First-principles data

ScTaV2Re2 [Imm2] by DFT (r2SCAN) (remark: doubtful: it includes the strain energy of another functional's geometry) → enthalpy of formation -0.33 eV atom⁻¹
LiSbTe$_2$ [R$\bar{3}$m] by DFT (PBEsol) → enthalpy of formation -0.45 eV atom⁻¹
cadmium mercury zinc sulfide (CdHgZn$_2$S$_4$) [Cm] by DFT (PBEsol) → enthalpy of formation -0.57 eV atom⁻¹
SnSi$_3$C$_2$Ge$_2$ [Cm] by PET-OMAD-S (machine-learned potential) → enthalpy of formation 0.19 eV atom⁻¹
NbMoIr$_6$ intermetallic [P$\bar{6}$m2] by SevenNet-0 (machine-learned potential) → enthalpy of formation -0.44 eV atom⁻¹
Ge$_2$ZrTiO$_6$ [P4/mmm] by DFT (r2SCAN) → enthalpy of formation -2.15 eV atom⁻¹
potassium lanthanum telluride (KLaTe$_2$) [R$\bar{3}$m] by DFT (PBE) → enthalpy of formation -1.50 eV atom⁻¹
NiSnC [F-43m] by DFT (r2SCAN) → enthalpy of formation 1.28 eV atom⁻¹
copper zinc oxide (CuZn$_5$O$_6$) [P3m1] by DFT (PBEsol) → enthalpy of formation -1.36 eV atom⁻¹
TiNiGa intermetallic [P$\bar{6}$2m] by DFT-LDA → enthalpy of formation -0.62 eV atom⁻¹
SnZrTiS6, sheet by MACE-MPA-0 (machine-learned potential) → enthalpy of formation -1.00 eV atom⁻¹
Ti$_2$NbS$_2$Se$_4$ [P3m1] by DFT (PBE) (remark: doubtful: it includes the strain energy of another functional's geometry) → enthalpy of formation -1.10 eV atom⁻¹